Compound & Space group & Method & Bulk modulus [GPa] \\
\hline
CoRhGaAl intermetallic & F$\bar{4}$3m, No. 216 & r2SCAN meta-GGA & 188 \\
Y$_{4}$N$_{2}$S$_{3}$ & C2/m, No. 12 & r2SCAN meta-GGA & 85 \\
tin bromide SnBr$_{2}$ & Pnma, No. 62 & r2SCAN+rVV10 & 16 \\
ZrCoRuAl intermetallic & F$\bar{4}$3m, No. 216 & r2SCAN meta-GGA & 166 \\
Sr$_{2}$ScSbO$_{6}$ & P2$_{1}$/c, No. 14 & r2SCAN meta-GGA & 159 \\
ScZrGa$_{2}$ intermetallic & Amm2, No. 38 & r2SCAN meta-GGA & 102 \\
Ti3Ni2Pd2As4 & Pm & r2SCAN meta-GGA & 145 \\
MoGa intermetallic & P4/nmm, No. 129 & r2SCAN meta-GGA & 182 \\